GGA-PBEsol run on orthorhombic Ti₄Cu₅Ag (Cmmm) (remark: doubtful: the cell and its end members may not have kept one structure) finished: energy of mixing from Ti2Cu3 and Ti2Ag3 in the I4/mmm structure = 36.15 meV/atom